First-principles data

LAK on r²SCAN geometries run on amorphous InGaZnO4 (cooled at 270 K/ps), O atom (neighbours Ga at 1.99 Å (which has 5 O), In at 2.07 Å (5 O), In at 2.07 Å (4 O); 3.12 Å from the defect) at an O vacancy holding one H (charge +1; as H on metal; the missing O was bonded to 2 In, 1 Ga and 1 Zn; nearest metals In at 2.0 Å, Zn at 2.2 Å, In at 2.8 Å, Ga at 3.3 Å and Ga at 3.5 Å) (remark: such values missed their lab check; a learned potential made the glass; includes a lasting rearrangement of the glass) finished: ¹⁷O C_Q = 4.91 MHz, electric field gradient asymmetry parameter = 0.40